[PBEsol] LaCo2AsN (Cmcm), (100) surface, 7.5 Å film: surface energy = 1.6 J/m²
[PET-OMat-S (machine-learned potential)] rhombohedral Ni₄Pd₃ (11-20) surface (R3m), 5.2-Å-thick slab: surface energy = 1.8 J/m²
[LDA] wurtzite CdTe (10-10) surface (P6₃mc), 11.9-Å-thick slab (remark: doubtful: it includes the strain energy of another functional's geometry): surface energy = 0.3 J/m²
[PET-MAD-S 1.6 (machine-learned potential)] YPd6Zn5 (Cmmm), (010) surface, 6.2 Å film: surface energy = 1.4 J/m²
[PET-OMAD-S (machine-learned potential)] tetragonal RhIrLa₂B₂N₂ (001) surface (P-4m2), 15.0-Å-thick slab: surface energy = 0.7 J/m²
[HSE06] orthorhombic Al₃Ir (110) surface (Pnma), 7.8-Å-thick slab (remark: doubtful: it includes the strain energy of another functional's geometry): surface energy = 1.6 J/m²
[PBEsol] double perovskite ReInSr₂O₆ (010) surface, 11.5-Å-thick slab: surface energy = 1.2 J/m²
[PBEsol] orthorhombic NiHf₂C (001) surface (Cmcm), 10.1-Å-thick slab: surface energy = 2.7 J/m²
[SG4] orthorhombic YAsO (100) surface (Imm2), 5.9-Å-thick slab (remark: doubtful: it includes the strain energy of another functional's geometry): surface energy = 1.0 J/m²
[rMS-RPBEl] cubic Zn₂PdTi (110) surface (F-43m), 4.3-Å-thick slab (remark: doubtful: it includes the strain energy of another functional's geometry): surface energy = 1.5 J/m²
[MACE-MPA-0 (machine-learned potential)] cubic GaScMg (110) surface (F-43m), 6.8-Å-thick slab: surface energy = 1.0 J/m²
[r²SCAN+D3(BJ)] orthorhombic CuLaO₃ (010) surface (Pbcm), 6.3-Å-thick slab: surface energy = 1.2 J/m²